Computed values

AuCuSn8 in C222 (-0.5% uniaxial strain along [010]) was studied in DFT-PBE (remark: doubtful: the k-mesh, or the interpolation on it, may be too coarse), where its average transverse strain equals 0.159 %.
In2Sr in P63/mmc (ε_[1-100] = +1%, uniaxial) was studied in DFT-PBE, where its average transverse strain equals -0.267 %.
Within DFT-PBEsol, MoWN in I41md (ε_[110] = -1%, uniaxial) is found to have an average transverse strain of 0.339 %.
GaInN2 in P3m1 (ε_[0001] = +1.2%, uniaxial) was studied in DFT-PBEsol, where its average transverse strain equals -0.300 %.
Within DFT-PBEsol, beta-ZnPd in P4/mmm (ε_[001] = +0.8%, uniaxial) is found to have an average transverse strain of -0.325 %.
Within PBE+D3(BJ), WNbS2Te2 in P3m1 (ε_[1-100] = +1.6%, uniaxial) is found to have an average transverse strain of -0.302 %.
Within DFT-PBEsol, InSc3N4 in R-3m (ε_[0001] = +2.4%, uniaxial) is found to have an average transverse strain of -0.433 %.
Ti2PbSrO6 in I-42m (ε_[001] = +2%, uniaxial) was studied in DFT-PBE, where its average transverse strain equals -0.609 %.
Within DFT-PBEsol, Mo4HfZrN6 in P-3m1 (ε_[0001] = -1%, uniaxial) is found to have an average transverse strain of 0.277 %.
Within DFT-r2SCAN, Nb2RuCu in P4/mmm (-3% uniaxial strain along [001]) is found to have an average transverse strain of 1.291 %.
Within DFT-PBE, GaIn3N4 in P3m1 (ε_[0001] = -0.8%, uniaxial) is found to have an average transverse strain of 0.213 %.
Within DFT-PBEsol, Al2AsSb in R3m (ε_[0001] = -1.5%, uniaxial) is found to have an average transverse strain of 0.348 %.
Pt3SSe5 in P3m1 (ε_[11-20] = -1%, uniaxial) was studied in PBE+D3(BJ), where its average transverse strain equals 0.404 %.
Within DFT (LDA), Hf3CN2 in P-3m1 (ε_[0001] = -2%, uniaxial) is found to have an average transverse strain of 0.547 %.
Al3Ni2 in R-3m (-1% uniaxial strain along [0001]) was studied in DFT-PBE, where its average transverse strain equals 0.328 %.
MgZnSe2 in P3m1 (+0.75% uniaxial strain along [11-20]) was studied in DFT-PBE, where its average transverse strain equals -0.240 %.
Cr3TaCN3 in P3m1 (-1.6% uniaxial strain along [0001]) was studied in DFT-PBEsol, where its average transverse strain equals 0.416 %.
MoWSe3Te in P3m1 (ε_[11-20] = -0.75%, uniaxial) was studied in rev-vdW-DF2, where its average transverse strain equals 0.140 %.
CdSnSe2 in P4/mmm (ε_[001] = -2.4%, uniaxial) was studied in DFT-r2SCAN, where its average transverse strain equals 0.436 %.
Co7Mo3Nb3 in R3m (ε_[0001] = +2%, uniaxial) was studied in DFT (LDA), where its average transverse strain equals -0.496 %.
Within DFT-PBEsol, rhombohedral TiBaO3 (ε_[0001] = -3%, uniaxial) is found to have an average transverse strain of 0.429 %.
Within DFT-PBE, Mn2Ni3Pd3N2 in P4mm (ε_[001] = +1.6%, uniaxial) is found to have an average transverse strain of -0.970 %.
Cs2ZrF4Br2 in P4/mmm (+2% uniaxial strain along [001]) was studied in DFT-PBE, where its average transverse strain equals -0.044 %.
Within DFT-PBE, MoTiN2 in P-3m1 (ε_[1-100] = +3%, uniaxial) is found to have an average transverse strain of -0.652 %.
TiNbSr2O6 in P4/mmm (ε_[001] = +1%, uniaxial) was studied in DFT-PBE, where its average transverse strain equals -0.205 %.
Within DFT-PBEsol, ZnCd2Pt in P4/mmm (ε_[001] = -2%, uniaxial) (remark: doubtful) is found to have an average transverse strain of 1.100 %.
Within DFT-PBEsol, Cu2Cd in P63/mmc (+2% uniaxial strain along [11-20]) is found to have an average transverse strain of -0.663 %.
rhombohedral AlLaO3 (ε_[11-20] = +2.25%, uniaxial) was studied in DFT-PBEsol, where its average transverse strain equals -0.531 %.
Al3NPAs in P3m1 (ε_[0001] = +1.5%, uniaxial) was studied in DFT-PBE, where its average transverse strain equals -0.356 %.
Within DFT-PBEsol, AlGaP2 in P-4m2 (ε_[001] = +1.5%, uniaxial) is found to have an average transverse strain of -0.476 %.
Within DFT-PBE, GaInSc2O6 in P-3m1 (ε_[11-20] = +1.5%, uniaxial) is found to have an average transverse strain of -0.645 %.
GaIn3Te2Se2 in P3m1 (ε_[1-100] = -3%, uniaxial) was studied in PBE+D3(BJ), where its average transverse strain equals 0.798 %.